orthorhombic Pd3Na2O4 in Immm, No. 71 by DFT (r2SCAN) → nearest-neighbour bond length d(Pd–O) 2.04 angstrom, nearest-neighbour bond length d(Na–O) 2.35 angstrom